Simulation summary

Formula  Symmetry  Case  Theory  Remark  Result
Nb1 Ti2  P3̄m1  -  GGA-PBEsol  -  DOS near EF (about ±0.2 eV) 1.366 states/eV per atom
TiAl2  Cmmm  +2% uniaxial strain along [010]  WC  -  DOS near EF (about ±0.2 eV) 0.450 states/eV per atom
Ir5 Ni1  P6̄m2  -  DFT-LDA  -  DOS near EF (about ±0.2 eV) 1.236 states/eV per atom
rock salt LaSe  Fm3̄m  at 3 GPa  GGA-PBE  -  DOS near EF (about ±0.2 eV) 0.603 states/eV per atom; Fermi-surface average of vF 6.771 10⁵ m/s
Ba2 Hf1 Se6 Ti1  Pmm2  -  GGA-PBE  doubtful  DOS near EF (about ±0.2 eV) 0.106 states/eV per atom
YRh2Si2  I4/mmm  at 2 GPa  r2SCAN meta-GGA  -  DOS near EF (about ±0.2 eV) 0.402 states/eV per atom
Au1 Gd1  Pm3̄m  -  DFT-LDA  doubtful  DOS near EF (about ±0.2 eV) 0.968 states/eV per atom; spin polarisation of the electronic states near the Fermi level -28.38 %
Ca2AgAuP2  P-6m2  -  GGA-PBE  doubtful  DOS near EF (about ±0.2 eV) 0.037 states/eV per atom
Hf1 N1 Ti1  Cmmm  +1.2% axial strain in the [010] direction  rev-vdW-DF2  -  DOS near EF (about ±0.2 eV) 0.458 states/eV per atom
V2MnRu  P4/mmm  on the lattice of V2MnCo  vdW-DF-cx  -  DOS near EF (about ±0.2 eV) 0.729 states/eV per atom; Fermi-surface average of vF 3.309 10⁵ m/s
1T-TiSe₂  P3̄m1  at 4.5 GPa  DFT-LDA  -  DOS near EF (about ±0.2 eV) 0.322 states/eV per atom; Fermi-surface average of vF 4.943 10⁵ m/s
Pt3 Si4 Zr1  Pm  -1.5% equibiaxial strain in (001)  WC  -  DOS near EF (about ±0.2 eV) 0.511 states/eV per atom
K1 La1 O6 Ru2  I4̄2m  +0.75% equibiaxial strain in (001)  LAK  -  DOS near EF (about ±0.2 eV) 0.289 states/eV per atom; spin polarisation of the electronic states near the Fermi level -89.17 %; max. atomic spin moment ms 1.426 μB
Cu1 O2 Sn1  P4mm  -  PBE+D3(BJ)  -  DOS near EF (about ±0.2 eV) 0.438 states/eV per atom; Fermi-surface average of vF 3.263 10⁵ m/s
Zn4SSe3  P4/mmm  -  GGA-PBEsol  doubtful  DOS near EF (about ±0.2 eV) 0.247 states/eV per atom
V2N  P42/mnm  on the lattice of Ti2N  GGA-PBEsol  -  DOS near EF (about ±0.2 eV) 1.103 states/eV per atom